Computed values

Crystal & Symmetry & Case & Theory & Remark & Static dielectric constant & measured \\
\hline
K$_{2}$PtS$_{2}$ & Cmc2$_{1}$ & - & DFT (r2SCAN) & - & 8.2 & - \\
AsRb$_{3}$Se$_{4}$ & I-43m & - & DFT (PBEsol) & doubtful & 8.2 & - \\
LuMgNO & Pmma & - & DFT (PBEsol) & doubtful & 30.8 & - \\
Mg$_{3}$V$_{2}$O$_{8}$ (magnesium orthovanadate) & Cmce & +1.2% [001] uniaxial strain & DFT (r2SCAN) & - & 9.0 & unstrained Mg3V2O8 (orthorhombic, Cmce): static permittivity = 9.1 (ceramic, at microwave frequency) \\
BaMoO4 & I41/amd & - & DFT (PBEsol) & - & 7.6 & BaMoO4 (I41/a): static permittivity = 9.3 (ceramic, microwave frequency) \\
AgPN2 & I-42d & at 12 GPa & DFT (r2SCAN) & - & 10.2 & - \\
AgInMg$_{2}$Se$_{4}$ & I-42m & external pressure of 2 GPa & DFT (r2SCAN) & - & 7.9 & - \\
CdKLiSe$_{2}$ & I-4m2 & - & DFT (PBEsol) & - & 12.8 & - \\
As$_{2}$Ba$_{3}$Br$_{3}$PSr$_{3}$ & Cm & +3.6% biaxial strain parallel to (010), zero out-of-plane strain & DFT (r2SCAN) & - & 15.2 & - \\
Ba$_{4}$ClIN$_{2}$ & R-3m & - & DFT (PBEsol) & doubtful & 50.7 & - \\
Cu$_{3}$ORbSe & P3m1 & - & DFT (PBEsol) & doubtful & 8.3 & - \\
half-Heusler GePtTi & F-43m & (110) biaxial strain, ε = -3% & DFT (r2SCAN) & - & 21.8 & - \\
GePt$_{3}$Si$_{2}$TiZr$_{2}$ & Imm2 & - & DFT (PBEsol) & - & 21.6 & - \\
orthorhombic AgCNS & Pnnm & -2% biaxial strain in the (001) plane & DFT (PBEsol) & - & 6.8 & - \\
CaZrF6 & C2/m & - & DFT (r2SCAN) & - & 5.4 & - \\
CaMg$_{3}$Se$_{4}$ & Cm & external pressure of 3 GPa & DFT (PBEsol) & - & 10.0 & - \\